| formula | space group | theory | E$_{form}$ [eV per atom] |
|---|---|---|---|
| LiAlSn2P4 | I-4 | GGA-PBE | -0.30 |